Computed values

r2SCAN meta-GGA run on zinc-blende GeSi (space group F-43m, #216), Rh_Si, ordered cell, neutral defect with 1 unpaired spin (remark: rough, as its electronic state depends on the k-points) finished: nearest-neighbor Rh–Ge distance (3 Ge atoms) = 2.38 Å, force constant k of the Rh–Ge stretch (3 nearest Ge atoms) = 8.6 eV/Å², d(Rh–Ge) for the 4th nearest Ge atom = 2.39 Å, Rh–Ge stretching force constant for the 4th nearest Ge atom = 8.3 eV/Å²